Formula & Space group & Case & Theory & Result \\
\hline
CaMg4Au2(210) surface & P42/mnm, no. 136 & - & DFT (r2SCAN) & specific surface energy 0.89 J/m² \\
BiVO4 & Pbcn & (010) surface, against: water & HSE06, as a correction to r2SCAN & ionization energy I from DFT-HSE06 8.18 eV; EA (HSE06) 4.45 eV \\
CaFeO(AsO4) & P-1, no. 2 & elements: metals & r2SCAN+U & formation energy E_f of the most favorable swap defect between two different elements 1.92 eV \\
Sc4O4S3 & Amm2, no. 38 & - & r2SCAN+rVV10 & CB to CB+1 separation ΔE at the CBM k-point 0.82 eV; minimum splitting between the top two valence bands near the VBM 0.81 eV; smallest principal effective mass of holes 0.35 m0; hole effective mass in the heaviest direction 2.30 m0; magnitude of the exchange splitting of the valence band edge 0.00 eV; energy separation to the next band at the valence band maximum 0.92 eV \\
Au8SbO4(AsO4)7 & C2, no. 5 & - & DFT (r2SCAN) & ΔHf -0.78 eV/atom \\
LiSbF6 & R-3 & - & r2SCAN+rVV10 & cell volume per atom 12.0 A^3/atom \\
LiSc4Pt3(001) surface & I4/mmm, no. 139 & - & DFT (r2SCAN) & E_vac − EF 4.02 eV \\
BiAlSe3 & Ama2, no. 40 & - & HSE06+D3 & ΔHf -0.64 eV/atom \\
MgRuSb & P4/nmm, no. 129 & - & r2SCAN+rVV10 & total magnetic moment per atom 0.00 μ_B/atom \\
TmAuGa2 & Cmcm & (010) surface & learned potential, on a structure that it relaxed and DFT didn't & adsorption energy of CO predicted by a machine-learned interatomic potential on its own optimized structure, with no DFT optimization -0.63 eV \\
ordered K0.5Na0.5BiTi2O6 & Amm2, no. 38 & - & DFT (r2SCAN) & cell volume per atom 12.8 A^3/atom \\
pyrite-type FeTe2 & Pa-3 & - & DFT (PBEsol) & total magnetic moment per atom 0.00 μ_B/atom \\